DFT results

[RPBE//r²SCAN+rVV10] bare Mo(110), reaction Ru(chd)(CO)3 → Ru(chd)(CO)2* + CO* (Ru(chd)(CO)3 = tricarbonyl(1,3-cyclohexadiene)ruthenium), 1.12 nm² cell (remark: not checked against measurements): energy of the adsorbed products relative to the separated reactants = -2.54 eV
[r²SCAN+rVV10//rev-vdW-DF2] reaction HBr* → Br* + H* on Si-terminated C54-TiSi2(111) precovered with 8.8 Br per nm², periodic surface cell of 1.36 square nanometres (remark: not checked against measurements; the surface itself rearranges; an adsorbed state may be short-lived; the layer has a lower arrangement that the search missed; the search may have missed a lower arrangement of the layer; may include a further rebuilding of the surface; the layer is metastable): surface reaction energy ΔE, each adsorbate in its own cell = -1.09 eV
[RPBE//r²SCAN+rVV10] alpha-AlF₃ (01-12) slab with one surplus AlF₃ formula unit on the surface, ligand transfer F* + BCl3 → Cl* + BFCl2, which hands Cl to the added Al atom (originally bonded to 5 F; already with 2 Cl in place of as many F), in-plane supercell area: 1.92 nm2 (remark: not checked against measurements; other bonds change too): E(adsorbed products) − E(separated reactants) = 0.78 eV
[rev-vdW-DF2//r²SCAN+rVV10] α-cristobalite SiO2(101) with 4.9 single silanols per nm², reaction O-SiHCl2* + NH2 → O-SiCl2* + NH3 (hydrogen abstraction by a radical; following O-H* + SiHCl3 → O-SiHCl2* + HCl; the grafted Si is bonded to one O of the surface), 1.63 nm² cell (remark: not checked against measurements): final-state energy with the by-product desorbed, referenced to the isolated reactants = -0.92 eV, energy change on going from infinitely separated reactants to surface-bound products, before any desorb = -1.01 eV, volatile by-product desorption energy = 0.10 eV
[RPBE//r²SCAN+rVV10] Cu (111), bare, reaction CoCp2 → C10H9Co* + H* (by C-H scission; CoCp2 = bis(cyclopentadienyl)cobalt), 0.88 nm² periodic slab model (remark: not checked against measurements): energy of the adsorbed products relative to the separated reactants, with surface annealing = 0.64 eV
[ωB97M-V//r²SCAN+rVV10] amorphous Al₂O₃ with 7.2 OH per 100 Å² of surface, reaction C4H7O2* + H* → C3H8 + CO2* at a full inhibitor layer of butanoic acid (bound by nPrCOOH + OH* → C4H7O2* + H2O; 4.5 per nm²), 1.11 nm² periodic slab model (remark: r2SCAN+rVV10 missed its lab check on layers' densities and losses; a product that is written as adsorbed lies loose; one patch of a glass that a learned potential made; other bonds change too; the slab has a lower form): heat of reaction at the DFT energy level (ΔE), to adsorbed products = 0.65 eV, ΔE_rxn (separated products) = 0.95 eV, energy required to desorb the gaseous product = 0.30 eV
[rev-vdW-DF2] reaction Ru(chd)* → Ru* + chd* on Ru(10-15), chd: 1,3-cyclohexadiene (remark: this method puts whole depositions too far uphill): surface reaction energy ΔE, each adsorbate in its own cell = 0.02 eV
[optB88-vdW//rev-vdW-DF2] the reaction MoH2* + H* → MoH* + H2* on Si-terminated hexagonal MoSi2(10-11) (remark: this method puts whole depositions too far uphill; the surface itself rearranges; an adsorbed atom has sunk below the surface): surface reaction energy ΔE, each adsorbate in its own cell = 0.73 eV
[rev-vdW-DF2//r²SCAN+rVV10] otherwise hydrogen-terminated Ge(110) surface, reaction SiH2Cl* + H* → SiH2* + HCl(g) (elimination from an adsorbed fragment; the group's Cl leaves with the other site's H) at two bonded surface atoms (Ge-SiH2Cl and Ge-H), 1.36 nm² simulation cell (remark: not checked against measurements): ΔE_rxn (separated products, best site found) = 2.28 eV
[rev-vdW-DF2//r²SCAN+rVV10] bare amorphous HfO2, reaction [C2H6N]* + MoCl5 → Cl* + [C2H6N]MoCl4* at a full inhibitor layer of (dimethylamino)trimethylsilane (bound by SiMe3(NMe2) → SiC3H9* + C2H6N*; 0.8 per nm²), 1.19 nm² cell (remark: not checked against measurements; one patch of a glass that a learned potential made): energy of the adsorbed products relative to the separated reactants = -2.89 eV, ΔE_r for non-interacting reactants going to non-interacting products = -1.11 eV
[rev-vdW-DF2//r²SCAN+rVV10] 2×1 reconstruction of the clean Si(001) surface, reaction SiCl2(g) → SiCl2* (addition to dangling bonds; the Si atom bridges the two sites) at the two atoms of one dimer (bare Ge and bare Ge), 2.36 nm² simulation cell (remark: not checked against measurements): reaction energy from separated reactants to product = -1.74 eV
[RPBE//rev-vdW-DF2] the reaction CHNH2* → CHNH* + H* on Co(0001) (remark: not checked against measurements): surface reaction energy ΔE, each adsorbate in its own cell = -0.40 eV